Relaxed structures from a DFT study of interstitial B at the coincidence interface of Al-terminated θ-CuAl2(001) with Ti(0001)

They can include metastable forms and reference structures, such as a clean host or a free molecule. Learned potentials proposed many of the starting structures, and made any amorphous part.

A slab (Al60Cu30Ti60, net moment 2.1 μB), relaxed in r2SCAN with the first 33 atoms held:
150
Lattice="6.0007 6.0007 0 -12.0015 6.0007 0 0 0 32.61" pbc="T T F"
Ti -7.492 8.605 13.248
Ti 0.922 6.165 13.272
Ti -0.301 1.353 13.446
Ti -3.84 4.972 13.382
Ti 3.599 5.186 13.503
Ti -0.138 8.637 13.491
Ti -2.746 9.723 13.536
Ti -0.957 4.064 13.693
Ti -9.323 6.45 13.74
Ti -4.796 7.582 13.754
Ti 1.766 3.114 14.02
Ti -6.548 5.341 14.112
Ti -2.065 6.854 14.126
Ti -3.009 1.9 14.181
Ti -5.499 10.45 14.173
Cu -2.578 4.207 15.581
Cu 0.561 7.338 15.555
Cu -8.02 9.751 15.587
Al -4.906 3.702 15.719
Cu -11.01 6.674 15.705
Al -6.831 7.6 15.739
Al 1.985 5.353 15.826
Al -0.518 2.738 15.978
Al -9.131 5.097 15.972
Al 4.624 6.164 15.962
Al -4.099 6.186 16.127
Cu -3.94 8.69 16.074
Al -1.425 8.85 16.081
Al -0.828 5.589 16.41
Cu -6.556 5.29 16.787
Al -9.556 8.259 16.788
Al -5.887 10.033 16.922
Al -3.26 1.994 16.977
Ti -7.115 4.373 6.568
Ti 2.506 6.672 6.648
Ti 1.318 1.788 6.658
Ti -4.136 3.511 6.723
Ti 0.552 4.661 6.677
Ti -2.289 5.38 6.722
Ti 5.415 5.856 6.676
Ti -7.788 7.087 6.721
Ti -5.827 9.013 6.681
Ti -2.88 8.31 6.764
Ti -1.36 2.522 7.028
Ti -9.742 4.886 7.034
Ti 3.455 3.742 7.108
Ti -4.959 6.137 7.122
Ti -0.169 7.321 7.074
Ti -5.848 3.291 8.847
Ti 1.522 3.35 8.924
Ti -1.031 4.424 8.941
Ti 3.8 5.679 8.889
Ti -9.424 6.827 8.925
Ti -3.29 2.199 8.964
Ti -6.878 5.784 8.993
Ti -2.094 6.956 8.988
Ti -4.589 8.074 8.959
Ti -5.654 10.613 8.966
Ti -0.107 1.277 9.229
Ti 1.134 6.014 9.153
Ti -7.248 8.444 9.227
Ti -2.491 9.655 9.247
Ti -3.703 4.853 9.301
Ti 3.296 3.899 11.034
Ti -0.28 7.484 10.976
Ti -9.887 5.069 11.246
Ti -5.096 6.324 11.212
Ti -1.518 2.684 11.251
Ti -6.722 4.162 11.434
Ti 2.898 6.585 11.375
Ti -4.19 3.04 11.523
Ti 0.672 4.223 11.459
Ti -1.839 5.365 11.475
Ti 5.447 5.457 11.504
Ti -7.741 6.643 11.478
Ti -10.276 7.723 11.474
Ti -5.46 8.987 11.471
Ti -2.935 7.865 11.592
Cu 3.398 4.487 17.821
Cu -5.543 7.426 17.824
Cu 0.266 1.408 17.89
Cu -2.715 4.456 17.905
Cu 0.332 7.378 17.901
Cu -2.448 10.141 17.983
Al -9.604 6.313 18.861
Al -7.692 8.318 18.951
Al -1.661 2.409 19.135
Al -4.707 3.425 19.104
Al 1.292 3.476 19.062
Al -3.662 6.419 19.105
Al 2.391 6.408 19.146
Al -4.551 9.36 19.105
Al -6.598 5.392 19.228
Al -0.645 5.374 19.163
Al -1.685 8.232 19.221
Al -6.547 11.337 19.164
Cu 3.378 4.375 20.234
Cu 0.384 1.389 20.256
Cu -8.647 4.41 20.325
Cu -2.673 4.4 20.296
Cu -5.668 7.443 20.278
Cu 0.377 7.394 20.309
Al -9.617 8.376 21.445
Al -3.599 2.358 21.491
Al -6.6 3.446 21.512
Al -0.606 3.46 21.48
Al 1.302 5.346 21.485
Al -10.675 5.371 21.467
Al -4.714 5.376 21.483
Al -1.692 6.448 21.504
Al 4.312 6.446 21.463
Al -7.714 6.472 21.502
Al -3.604 8.348 21.523
Al -6.612 9.448 21.463
Cu 0.347 1.404 22.658
Cu -8.652 4.406 22.709
Cu -2.663 4.415 22.687
Cu 3.351 4.414 22.66
Cu -5.659 7.417 22.694
Cu 0.355 7.404 22.711
Al -1.71 2.351 23.833
Al 1.306 3.451 23.832
Al -7.712 8.37 23.85
Al -6.6 11.353 23.832
Al -4.712 3.466 23.863
Al -6.603 5.37 23.869
Al -0.597 5.351 23.86
Al -9.604 6.467 23.851
Al -3.6 6.474 23.857
Al 2.404 6.453 23.854
Al -1.697 8.36 23.884
Al -4.709 9.467 23.868
Cu 0.348 1.405 25.114
Cu -2.655 4.41 25.133
Cu 3.345 4.411 25.131
Cu -8.656 4.411 25.167
Cu -5.661 7.423 25.155
Cu 0.354 7.407 25.168
Al -3.546 2.317 26.079
Al -6.551 3.514 26.101
Al -0.584 3.47 26.078
Al 1.256 5.298 26.08
Al -4.721 5.353 26.1
Al -7.755 6.514 26.092
Al -1.732 6.477 26.105
Al 4.284 6.48 26.08
Al -9.598 8.348 26.1
Al -3.568 8.315 26.1
Al -6.582 9.511 26.093
Al -4.741 11.338 26.091

A slab (Al60BCu30Ti60, net moment 6.6 μB), relaxed in r2SCAN with the first 33 atoms held:
151
Lattice="6.0007 6.0007 0 -12.0015 6.0007 0 0 0 32.61" pbc="T T F"
Ti -7.492 8.605 13.248
Ti 0.922 6.165 13.272
Ti -0.301 1.353 13.446
Ti -3.84 4.972 13.382
Ti 3.599 5.186 13.503
Ti -0.138 8.637 13.491
Ti -2.746 9.723 13.536
Ti -0.957 4.064 13.693
Ti -9.323 6.45 13.74
Ti -4.796 7.582 13.754
Ti 1.766 3.114 14.02
Ti -6.548 5.341 14.112
Ti -2.065 6.854 14.126
Ti -3.009 1.9 14.181
Ti -5.499 10.45 14.173
Cu -2.578 4.207 15.581
Cu 0.561 7.338 15.555
Cu -8.02 9.751 15.587
Al -4.906 3.702 15.719
Cu -11.01 6.674 15.705
Al -6.831 7.6 15.739
Al 1.985 5.353 15.826
Al -0.518 2.738 15.978
Al -9.131 5.097 15.972
Al 4.624 6.164 15.962
Al -4.099 6.186 16.127
Cu -3.94 8.69 16.074
Al -1.425 8.85 16.081
Al -0.828 5.589 16.41
Cu -6.556 5.29 16.787
Al -9.556 8.259 16.788
Al -5.887 10.033 16.922
Al -3.26 1.994 16.977
Ti -2.145 5.586 6.491
Ti -7.032 4.2 6.625
Ti 2.478 6.783 6.65
Ti 1.3 1.799 6.703
Ti 0.707 4.712 6.694
Ti 5.41 5.875 6.683
Ti -7.88 7.081 6.692
Ti -3.023 8.303 6.706
Ti -5.911 8.978 6.739
Ti -3.98 3.601 6.795
Ti -1.339 2.505 7.038
Ti -9.728 4.931 7.022
Ti 3.45 3.722 7.11
Ti -0.161 7.316 7.092
Ti -4.886 6.176 7.163
Ti -5.76 3.297 8.895
Ti -1.038 4.472 8.861
Ti 3.783 5.667 8.86
Ti -6.853 5.793 8.937
Ti -3.251 2.195 9.024
Ti 1.501 3.343 8.953
Ti -9.429 6.829 8.951
Ti -2.107 6.993 8.963
Ti -4.586 8.095 9.001
Ti -5.667 10.606 8.951
Ti 1.14 6.02 9.184
Ti -2.453 9.677 9.189
Ti -0.113 1.258 9.265
Ti -7.254 8.43 9.251
Ti -3.657 4.856 9.355
Ti 3.293 3.898 11.036
Ti -0.281 7.498 10.977
Ti -1.5 2.716 11.233
Ti -9.886 5.05 11.23
Ti -5.096 6.325 11.206
Ti -6.714 4.167 11.436
Ti 2.922 6.586 11.381
Ti 0.682 4.221 11.472
Ti -1.816 5.382 11.462
Ti -7.74 6.628 11.469
Ti -10.268 7.713 11.487
Ti -5.463 8.987 11.488
Ti -6.549 11.444 11.508
Ti -4.183 3.031 11.554
Ti -2.934 7.879 11.586
Cu 3.392 4.498 17.812
Cu -5.537 7.423 17.816
Cu 0.258 1.412 17.885
Cu -2.722 4.457 17.916
Cu 0.326 7.387 17.912
Cu -2.448 10.134 17.976
Al -9.6 6.321 18.851
Al -7.687 8.329 18.927
Al 1.273 3.493 19.046
Al -1.676 2.417 19.144
Al -4.706 3.422 19.126
Al -3.663 6.42 19.111
Al 2.376 6.418 19.149
Al -4.558 9.364 19.098
Al -6.599 5.392 19.221
Al -0.655 5.385 19.177
Al -1.686 8.235 19.233
Al -6.55 11.337 19.155
Cu 0.367 1.398 20.241
Cu 3.368 4.39 20.217
Cu -8.65 4.415 20.31
Cu -2.679 4.407 20.322
Cu -5.676 7.444 20.264
Cu 0.369 7.398 20.337
Al 2.371 2.388 21.409
Al -10.691 5.373 21.434
Al 4.279 6.477 21.446
Al -6.617 9.46 21.426
Al -3.635 2.389 21.535
Al -6.605 3.452 21.517
Al -0.616 3.469 21.488
Al -4.722 5.38 21.489
Al 1.291 5.355 21.491
Al -7.732 6.486 21.472
Al -1.71 6.465 21.52
Al -3.617 8.355 21.5
Cu 0.324 1.388 22.633
Cu 3.364 4.435 22.637
Cu -8.671 4.425 22.677
Cu -2.68 4.455 22.737
Cu -5.684 7.432 22.669
Cu 0.311 7.419 22.766
Al -1.755 2.373 23.819
Al 1.353 3.4 23.759
Al -0.572 5.316 23.805
Al -9.627 6.504 23.813
Al -7.752 8.387 23.816
Al -4.712 9.468 23.829
Al -6.608 11.365 23.819
Al -4.727 3.48 23.881
Al -6.633 5.391 23.864
Al -3.657 6.525 23.877
Al 2.369 6.485 23.852
Al -1.759 8.404 23.89
Cu 0.323 1.408 25.091
Cu 3.349 4.428 25.113
Cu -8.683 4.484 25.111
Cu -5.732 7.447 25.115
Cu -2.597 4.526 25.27
Cu 0.23 7.317 25.306
B -0.713 5.413 26.005
Al 4.212 6.549 26.044
Al -3.634 2.385 26.105
Al -0.596 3.311 26.139
Al -6.608 3.537 26.105
Al 1.379 5.235 26.114
Al -10.739 5.377 26.066
Al -4.807 5.364 26.094
Al -7.826 6.581 26.065
Al -6.606 9.522 26.065
Al 2.319 2.416 26.176
Al -2.144 6.897 26.238
Al -3.932 8.695 26.298

A slab (Al60BCu30Ti60, net moment 8.1 μB), relaxed in r2SCAN with the first 33 atoms held:
151
Lattice="6.0007 6.0007 0 -12.0015 6.0007 0 0 0 32.61" pbc="T T F"
Ti -7.492 8.605 13.248
Ti 0.922 6.165 13.272
Ti -0.301 1.353 13.446
Ti -3.84 4.972 13.382
Ti 3.599 5.186 13.503
Ti -0.138 8.637 13.491
Ti -2.746 9.723 13.536
Ti -0.957 4.064 13.693
Ti -9.323 6.45 13.74
Ti -4.796 7.582 13.754
Ti 1.766 3.114 14.02
Ti -6.548 5.341 14.112
Ti -2.065 6.854 14.126
Ti -3.009 1.9 14.181
Ti -5.499 10.45 14.173
Cu -2.578 4.207 15.581
Cu 0.561 7.338 15.555
Cu -8.02 9.751 15.587
Al -4.906 3.702 15.719
Cu -11.01 6.674 15.705
Al -6.831 7.6 15.739
Al 1.985 5.353 15.826
Al -0.518 2.738 15.978
Al -9.131 5.097 15.972
Al 4.624 6.164 15.962
Al -4.099 6.186 16.127
Cu -3.94 8.69 16.074
Al -1.425 8.85 16.081
Al -0.828 5.589 16.41
Cu -6.556 5.29 16.787
Al -9.556 8.259 16.788
Al -5.887 10.033 16.922
Al -3.26 1.994 16.977
Ti -1.777 5.228 5.539
Ti -6.971 4.181 6.553
Ti 5.388 5.88 6.633
Ti 2.441 6.943 6.595
Ti 1.301 1.789 6.655
Ti 0.878 4.69 6.72
Ti -7.816 7.007 6.703
Ti -2.897 8.05 6.657
Ti -5.826 8.957 6.706
Ti -3.803 3.781 6.838
Ti -3.766 10.86 6.932
Ti -1.325 2.573 7.018
Ti 3.488 3.676 7.098
Ti -4.811 6.172 7.129
Ti -0.362 7.028 7.122
B -2.583 5.71 7.476
Ti -5.749 3.232 8.786
Ti -1.054 4.516 8.784
Ti 3.749 5.674 8.815
Ti -6.787 5.758 8.933
Ti -9.428 6.775 8.902
Ti -5.685 10.604 8.918
Ti -3.258 2.193 9.034
Ti 1.514 3.297 8.961
Ti -4.595 8.101 8.977
Ti -2.448 9.697 9.058
Ti -0.124 1.255 9.235
Ti 1.137 5.993 9.219
Ti -2.122 7.048 9.173
Ti -7.251 8.406 9.229
Ti -3.676 4.858 9.441
Ti 3.309 3.897 11.017
Ti -0.238 7.516 11.002
Ti -1.49 2.731 11.201
Ti -9.876 5.022 11.216
Ti -5.093 6.332 11.251
Ti -6.723 4.148 11.383
Ti 2.94 6.578 11.369
Ti 0.693 4.208 11.473
Ti -1.794 5.402 11.504
Ti -7.742 6.621 11.452
Ti -10.265 7.693 11.462
Ti -5.48 8.989 11.471
Ti -6.539 11.448 11.5
Ti -4.166 3.022 11.575
Ti -2.934 7.912 11.636
Cu 3.398 4.487 17.821
Cu -5.543 7.426 17.824
Cu 0.266 1.409 17.89
Cu -2.713 4.455 17.905
Cu 0.33 7.38 17.901
Cu -2.448 10.141 17.983
Al -9.605 6.312 18.861
Al -7.692 8.318 18.951
Al -1.661 2.409 19.136
Al -4.707 3.426 19.104
Al 1.292 3.476 19.063
Al -3.662 6.418 19.104
Al 2.389 6.407 19.145
Al -4.551 9.36 19.105
Al -6.598 5.392 19.228
Al -0.644 5.374 19.163
Al -1.686 8.232 19.222
Al -6.547 11.337 19.164
Cu 3.378 4.376 20.234
Cu 0.384 1.389 20.256
Cu -8.647 4.41 20.325
Cu -2.673 4.4 20.297
Cu -5.668 7.443 20.277
Cu 0.376 7.395 20.309
Al -9.617 8.376 21.445
Al -3.599 2.358 21.491
Al -6.6 3.446 21.512
Al -0.606 3.46 21.48
Al 1.302 5.346 21.486
Al -10.675 5.371 21.467
Al -4.714 5.376 21.483
Al -1.692 6.448 21.505
Al 4.311 6.446 21.463
Al -7.715 6.472 21.502
Al -3.604 8.348 21.523
Al -6.612 9.448 21.462
Cu 0.347 1.404 22.658
Cu -8.653 4.406 22.709
Cu -2.663 4.415 22.687
Cu 3.351 4.414 22.66
Cu -5.659 7.417 22.694
Cu 0.354 7.404 22.711
Al -1.71 2.352 23.833
Al 1.305 3.451 23.832
Al -7.713 8.37 23.849
Al -6.6 11.353 23.832
Al -4.712 3.466 23.863
Al -6.604 5.37 23.869
Al -0.597 5.351 23.861
Al -9.604 6.467 23.852
Al -3.6 6.475 23.857
Al 2.403 6.453 23.854
Al -1.697 8.36 23.884
Al -4.709 9.467 23.868
Cu 0.348 1.405 25.115
Cu -2.655 4.41 25.134
Cu 3.345 4.411 25.132
Cu -8.657 4.412 25.167
Cu -5.661 7.423 25.154
Cu 0.354 7.406 25.168
Al -3.547 2.318 26.079
Al -6.551 3.514 26.101
Al -0.584 3.469 26.079
Al 1.256 5.298 26.081
Al -4.722 5.353 26.1
Al -7.754 6.515 26.092
Al -1.733 6.479 26.105
Al 4.284 6.481 26.08
Al -9.597 8.348 26.101
Al -3.569 8.316 26.1
Al -6.584 9.508 26.093
Al -4.743 11.335 26.091

A slab (Al60Cu30Ti60, net moment 6.2 μB), relaxed in r2SCAN with the first 33 atoms held:
150
Lattice="6.0007 6.0007 0 -12.0015 6.0007 0 0 0 32.61" pbc="T T F"
Ti -7.492 8.605 13.248
Ti 0.922 6.165 13.272
Ti -0.301 1.353 13.446
Ti -3.84 4.972 13.382
Ti 3.599 5.186 13.503
Ti -0.138 8.637 13.491
Ti -2.746 9.723 13.536
Ti -0.957 4.064 13.693
Ti -9.323 6.45 13.74
Ti -4.796 7.582 13.754
Ti 1.766 3.114 14.02
Ti -6.548 5.341 14.112
Ti -2.065 6.854 14.126
Ti -3.009 1.9 14.181
Ti -5.499 10.45 14.173
Cu -2.578 4.207 15.581
Cu 0.561 7.338 15.555
Cu -8.02 9.751 15.587
Al -4.906 3.702 15.719
Cu -11.01 6.674 15.705
Al -6.831 7.6 15.739
Al 1.985 5.353 15.826
Al -0.518 2.738 15.978
Al -9.131 5.097 15.972
Al 4.624 6.164 15.962
Al -4.099 6.186 16.127
Cu -3.94 8.69 16.074
Al -1.425 8.85 16.081
Al -0.828 5.589 16.41
Cu -6.556 5.29 16.787
Al -9.556 8.259 16.788
Al -5.887 10.033 16.922
Al -3.26 1.994 16.977
Ti -2.161 5.562 6.511
Ti -7.044 4.196 6.626
Ti 2.477 6.78 6.649
Ti 1.296 1.805 6.698
Ti 0.705 4.708 6.695
Ti 5.412 5.877 6.688
Ti -7.886 7.082 6.691
Ti -3.024 8.295 6.705
Ti -5.914 8.976 6.739
Ti -4.003 3.593 6.787
Ti -1.343 2.507 7.033
Ti -9.731 4.927 7.02
Ti 3.449 3.721 7.106
Ti -0.165 7.315 7.096
Ti -4.899 6.175 7.16
Ti -5.767 3.296 8.897
Ti -1.036 4.466 8.867
Ti 3.779 5.666 8.859
Ti -6.861 5.79 8.934
Ti -9.436 6.826 8.948
Ti -3.254 2.196 9.018
Ti 1.504 3.342 8.952
Ti -2.109 6.99 8.964
Ti -4.591 8.09 8.998
Ti -5.67 10.604 8.952
Ti 1.138 6.021 9.183
Ti -2.46 9.675 9.191
Ti -0.119 1.26 9.262
Ti -3.661 4.855 9.348
Ti -7.26 8.428 9.251
Ti 3.291 3.898 11.04
Ti -0.286 7.496 10.98
Ti -1.504 2.713 11.238
Ti -9.89 5.05 11.233
Ti -5.1 6.322 11.205
Ti -6.719 4.165 11.437
Ti 2.919 6.586 11.379
Ti -4.187 3.032 11.55
Ti 0.679 4.221 11.469
Ti -1.821 5.379 11.46
Ti -7.743 6.627 11.468
Ti -10.272 7.713 11.485
Ti -5.466 8.984 11.485
Ti -6.551 11.445 11.508
Ti -2.938 7.878 11.586
Cu 3.398 4.488 17.821
Cu -5.543 7.425 17.824
Cu 0.266 1.408 17.89
Cu -2.716 4.456 17.905
Cu 0.333 7.376 17.902
Cu -2.448 10.141 17.983
Al -9.604 6.312 18.861
Al -7.692 8.318 18.951
Al -1.66 2.41 19.135
Al -4.707 3.424 19.104
Al 1.292 3.476 19.063
Al -3.661 6.419 19.105
Al 2.392 6.408 19.147
Al -4.551 9.359 19.105
Al -6.597 5.391 19.228
Al -0.645 5.373 19.163
Al -1.684 8.232 19.22
Al -6.547 11.336 19.164
Cu 3.378 4.375 20.234
Cu 0.384 1.389 20.256
Cu -8.647 4.409 20.325
Cu -2.673 4.399 20.297
Cu -5.668 7.442 20.277
Cu 0.377 7.394 20.31
Al -9.617 8.375 21.445
Al -3.599 2.358 21.491
Al -6.6 3.445 21.512
Al -0.606 3.459 21.48
Al 1.302 5.345 21.486
Al -10.674 5.37 21.467
Al -4.714 5.376 21.483
Al -1.692 6.447 21.505
Al 4.312 6.445 21.463
Al -7.714 6.472 21.502
Al -3.604 8.347 21.523
Al -6.611 9.448 21.462
Cu 0.347 1.404 22.658
Cu -8.652 4.405 22.709
Cu -2.663 4.415 22.687
Cu 3.351 4.413 22.66
Cu -5.659 7.416 22.694
Cu 0.355 7.404 22.712
Al -1.71 2.351 23.833
Al 1.306 3.451 23.832
Al -6.6 11.353 23.832
Al -4.712 3.466 23.864
Al -6.603 5.37 23.868
Al -0.597 5.351 23.861
Al -9.603 6.466 23.851
Al -3.6 6.474 23.857
Al 2.404 6.452 23.854
Al -7.712 8.369 23.85
Al -1.697 8.359 23.884
Al -4.708 9.467 23.868
Cu 0.348 1.405 25.114
Cu -2.655 4.409 25.134
Cu 3.345 4.41 25.132
Cu -8.656 4.411 25.166
Cu -5.662 7.423 25.155
Cu 0.354 7.406 25.169
Al -3.546 2.316 26.079
Al -6.551 3.514 26.101
Al -0.583 3.47 26.079
Al 1.257 5.298 26.081
Al -4.721 5.353 26.1
Al -7.754 6.512 26.092
Al -1.733 6.476 26.105
Al 4.284 6.479 26.08
Al -9.597 8.346 26.1
Al -3.568 8.315 26.1
Al -6.581 9.511 26.092
Al -4.74 11.338 26.091

A slab (Al60BCu30Ti60, net moment 6.4 μB), relaxed in r2SCAN with the first 33 atoms held:
151
Lattice="6.0007 6.0007 0 -12.0015 6.0007 0 0 0 32.61" pbc="T T F"
Ti -7.492 8.605 13.248
Ti 0.922 6.165 13.272
Ti -0.301 1.353 13.446
Ti -3.84 4.972 13.382
Ti 3.599 5.186 13.503
Ti -0.138 8.637 13.491
Ti -2.746 9.723 13.536
Ti -0.957 4.064 13.693
Ti -9.323 6.45 13.74
Ti -4.796 7.582 13.754
Ti 1.766 3.114 14.02
Ti -6.548 5.341 14.112
Ti -2.065 6.854 14.126
Ti -3.009 1.9 14.181
Ti -5.499 10.45 14.173
Cu -2.578 4.207 15.581
Cu 0.561 7.338 15.555
Cu -8.02 9.751 15.587
Al -4.906 3.702 15.719
Cu -11.01 6.674 15.705
Al -6.831 7.6 15.739
Al 1.985 5.353 15.826
Al -0.518 2.738 15.978
Al -9.131 5.097 15.972
Al 4.624 6.164 15.962
Al -4.099 6.186 16.127
Cu -3.94 8.69 16.074
Al -1.425 8.85 16.081
Al -0.828 5.589 16.41
Cu -6.556 5.29 16.787
Al -9.556 8.259 16.788
Al -5.887 10.033 16.922
Al -3.26 1.994 16.977
Ti -2.151 5.58 6.5
Ti -7.035 4.197 6.624
Ti 2.477 6.78 6.648
Ti 1.299 1.802 6.701
Ti 0.707 4.709 6.695
Ti 5.412 5.878 6.683
Ti -7.882 7.082 6.691
Ti -3.023 8.299 6.705
Ti -5.912 8.978 6.737
Ti -3.99 3.596 6.788
Ti -1.341 2.507 7.039
Ti -9.729 4.928 7.021
Ti 3.45 3.722 7.109
Ti -0.163 7.313 7.094
Ti -4.893 6.174 7.16
Ti -5.763 3.296 8.895
Ti -1.035 4.471 8.865
Ti 3.783 5.668 8.858
Ti -6.857 5.791 8.934
Ti -9.432 6.827 8.95
Ti -3.253 2.195 9.02
Ti 1.503 3.342 8.954
Ti -2.108 6.993 8.965
Ti -4.589 8.093 8.998
Ti -5.669 10.605 8.951
Ti 1.141 6.019 9.185
Ti -2.457 9.676 9.191
Ti -0.115 1.259 9.264
Ti -3.657 4.854 9.347
Ti -7.257 8.429 9.251
Ti 3.293 3.899 11.038
Ti -0.284 7.497 10.977
Ti -1.501 2.716 11.233
Ti -9.887 5.05 11.233
Ti -5.096 6.323 11.202
Ti -6.716 4.165 11.437
Ti 2.922 6.587 11.381
Ti 0.681 4.22 11.47
Ti -1.818 5.381 11.46
Ti -7.739 6.627 11.468
Ti -10.268 7.714 11.487
Ti -5.463 8.985 11.487
Ti -6.549 11.444 11.509
Ti -4.185 3.031 11.551
Ti -2.936 7.878 11.586
Cu 3.393 4.499 17.822
Cu -5.553 7.438 17.819
Cu 0.269 1.405 17.888
Cu -2.74 4.466 17.895
Cu 0.326 7.383 17.903
Cu -2.452 10.132 17.984
Al -9.613 6.317 18.868
Al -7.7 8.319 18.963
Al -1.648 2.421 19.121
Al -4.734 3.429 19.096
Al 1.293 3.478 19.073
Al -3.681 6.431 19.097
Al -4.565 9.363 19.123
Al -6.629 5.419 19.231
Al -0.649 5.384 19.156
Al 2.396 6.43 19.17
Al -1.691 8.233 19.246
Al -6.546 11.344 19.18
Cu 3.377 4.383 20.234
Cu 0.379 1.398 20.267
Cu -8.664 4.416 20.326
Cu -2.688 4.404 20.268
Cu 0.371 7.398 20.327
Cu -5.68 7.452 20.288
Al -3.61 2.346 21.487
Al 2.38 2.384 21.459
Al -6.616 3.452 21.542
Al -0.606 3.459 21.472
Al -10.696 5.382 21.489
Al -4.743 5.39 21.473
Al 1.299 5.352 21.516
Al 4.312 6.446 21.492
Al -7.736 6.49 21.513
Al -1.695 6.476 21.504
Al -6.614 9.456 21.483
Al -3.622 8.364 21.551
Cu -2.679 4.428 22.599
Cu 0.332 1.414 22.695
Cu -8.68 4.432 22.705
Cu 3.357 4.411 22.661
Cu -5.671 7.429 22.73
Cu 0.344 7.413 22.765
Al -1.753 2.344 23.811
Al 1.299 3.454 23.821
Al -3.592 6.506 23.838
Al -4.729 3.455 23.865
Al -6.615 5.387 23.858
Al -0.599 5.374 23.863
Al 5.36 5.378 23.901
Al 2.346 6.424 23.877
Al -9.628 6.482 23.877
Al -7.717 8.384 23.876
Al -1.661 8.408 23.91
Al -4.702 9.471 23.925
Cu -2.672 4.427 24.888
Cu 0.261 1.465 25.184
Cu -8.655 4.43 25.189
Cu 3.323 4.423 25.172
Cu -5.605 7.388 25.222
Cu 0.347 7.414 25.304
Al -6.487 3.672 26.096
Al 1.154 5.142 26.073
Al -7.75 6.535 26.118
Al 4.064 6.614 26.051
Al -3.409 8.249 26.086
Al -9.631 8.354 26.134
Al -6.573 9.504 26.128
Al -4.765 11.37 26.127
Al -3.667 2.617 26.42
Al -0.866 3.42 26.374
Al -4.481 5.42 26.392
Al -1.668 6.248 26.409
B -2.665 4.432 26.991

A slab (Al60BCu30Ti60, net moment 6.6 μB), relaxed in r2SCAN with the first 33 atoms held:
151
Lattice="6.0007 6.0007 0 -12.0015 6.0007 0 0 0 32.61" pbc="T T F"
Ti -7.492 8.605 13.248
Ti 0.922 6.165 13.272
Ti -0.301 1.353 13.446
Ti -3.84 4.972 13.382
Ti 3.599 5.186 13.503
Ti -0.138 8.637 13.491
Ti -2.746 9.723 13.536
Ti -0.957 4.064 13.693
Ti -9.323 6.45 13.74
Ti -4.796 7.582 13.754
Ti 1.766 3.114 14.02
Ti -6.548 5.341 14.112
Ti -2.065 6.854 14.126
Ti -3.009 1.9 14.181
Ti -5.499 10.45 14.173
Cu -2.578 4.207 15.581
Cu 0.561 7.338 15.555
Cu -8.02 9.751 15.587
Al -4.906 3.702 15.719
Cu -11.01 6.674 15.705
Al -6.831 7.6 15.739
Al 1.985 5.353 15.826
Al -0.518 2.738 15.978
Al -9.131 5.097 15.972
Al 4.624 6.164 15.962
Al -4.099 6.186 16.127
Cu -3.94 8.69 16.074
Al -1.425 8.85 16.081
Al -0.828 5.589 16.41
Cu -6.556 5.29 16.787
Al -9.556 8.259 16.788
Al -5.887 10.033 16.922
Al -3.26 1.994 16.977
Ti -2.149 5.578 6.499
Ti -7.035 4.197 6.625
Ti 2.479 6.782 6.649
Ti 1.3 1.804 6.701
Ti 0.71 4.711 6.695
Ti 5.414 5.877 6.684
Ti -7.88 7.081 6.691
Ti -3.023 8.3 6.704
Ti -5.912 8.979 6.738
Ti -3.987 3.598 6.791
Ti -1.34 2.506 7.037
Ti -9.729 4.93 7.022
Ti 3.451 3.722 7.109
Ti -0.161 7.315 7.094
Ti -4.89 6.174 7.16
Ti -5.761 3.296 8.896
Ti -1.035 4.471 8.863
Ti 3.783 5.668 8.858
Ti -6.855 5.792 8.935
Ti -9.431 6.829 8.949
Ti -3.252 2.196 9.022
Ti 1.503 3.342 8.956
Ti -2.107 6.993 8.963
Ti -4.588 8.093 8.999
Ti -5.669 10.605 8.951
Ti 1.141 6.02 9.185
Ti -2.454 9.676 9.189
Ti -0.114 1.258 9.264
Ti -3.657 4.856 9.35
Ti -7.255 8.43 9.252
Ti 3.294 3.9 11.037
Ti -0.282 7.497 10.979
Ti -1.5 2.716 11.233
Ti -9.885 5.05 11.229
Ti -5.096 6.323 11.204
Ti -6.716 4.166 11.436
Ti 2.922 6.588 11.382
Ti 0.682 4.22 11.472
Ti -1.817 5.381 11.462
Ti -7.739 6.629 11.469
Ti -10.268 7.713 11.486
Ti -5.462 8.986 11.488
Ti -6.547 11.445 11.509
Ti -4.184 3.032 11.552
Ti -2.935 7.879 11.586
Cu 3.396 4.495 17.816
Cu -5.532 7.423 17.817
Cu 0.275 1.418 17.896
Cu -2.686 4.438 17.912
Cu 0.314 7.399 17.905
Cu -2.442 10.146 17.986
Al -9.596 6.325 18.887
Al -7.677 8.329 18.941
Al -4.695 3.426 19.114
Al 1.295 3.476 19.073
Al -3.657 6.401 19.096
Al 2.373 6.403 19.14
Al -4.547 9.367 19.1
Al -1.661 2.394 19.154
Al -6.591 5.384 19.23
Al -0.634 5.375 19.17
Al -1.694 8.235 19.242
Al -6.547 11.346 19.155
Cu 3.381 4.378 20.225
Cu 0.396 1.388 20.267
Cu -8.644 4.42 20.331
Cu -2.661 4.397 20.306
Cu -5.661 7.44 20.263
Cu 0.377 7.397 20.318
Al -9.601 8.381 21.45
Al -6.603 9.451 21.435
Al -3.593 2.35 21.492
Al -0.594 3.441 21.498
Al -6.61 3.45 21.526
Al 1.298 5.342 21.487
Al -10.673 5.367 21.477
Al -4.711 5.365 21.479
Al -1.694 6.448 21.506
Al -7.707 6.486 21.496
Al 4.33 6.458 21.459
Al -3.585 8.364 21.511
Cu 3.362 4.445 22.636
Cu 0.367 1.398 22.696
Cu -8.648 4.421 22.738
Cu -2.659 4.405 22.692
Cu -5.622 7.419 22.662
Cu 0.347 7.402 22.719
Al 1.316 3.447 23.829
Al -6.594 5.372 23.85
Al -9.558 6.506 23.776
Al -3.577 6.477 23.842
Al 2.41 6.471 23.841
Al -7.623 8.453 23.816
Al -6.609 11.332 23.834
Al -1.665 2.343 23.857
Al -4.715 3.472 23.862
Al -0.582 5.338 23.861
Al -1.705 8.402 23.914
Al -4.719 9.447 23.851
Cu -2.611 4.39 25.132
Cu 3.325 4.408 25.102
Cu -5.656 7.393 25.111
Cu 0.443 1.286 25.25
Cu 0.335 7.444 25.172
Cu -8.759 4.497 25.285
B -9.682 6.382 25.961
Al -3.586 2.36 26.1
Al -0.516 3.447 26.082
Al -6.559 3.582 26.104
Al -4.648 5.366 26.114
Al 1.264 5.355 26.09
Al -1.704 6.45 26.115
Al 4.213 6.513 26.061
Al -3.553 8.262 26.095
Al 2.418 2.484 26.201
Al -7.585 6.497 26.205
Al -5.132 10.917 26.189
Al -6.923 9.153 26.421
